{"compound": "rhombohedral ordered InAs0.875Sb0.125", "space_group": "R3, #146", "method": "HSE06", "calculated E_gap (HOMO-LUMO) [eV]": 0.027}
{"compound": "YAuIn", "space_group": "P31m", "system": "neutral Y vacancy, 27-atom cell, from the pure elements", "method": "HSE06", "remark": "doubtful: it includes the strain energy of another functional's geometry", "E_form [eV]": 3.3}
{"compound": "rhombohedral LaB2C", "space_group": "R-3m, #166", "method": "PBEsol", "density [g/cc]": 5.695, "avg. NN distance rNN [Å]": 1.774, "unit cell dimension a [Å]": 6.663, "c-axis length [Å]": 11.78, "average distance between La and its 6 nearest neighbours [Å]": 2.735}
{"compound": "trigonal Nb2W4Mo3 intermetallic", "space_group": "P-3m1, #164", "system": "(10-10) face, film 7.8 angstroms in thickness", "method": "LDA", "density of states within about 0.2 eV of the Fermi energy [states/eV per atom]": 0.840}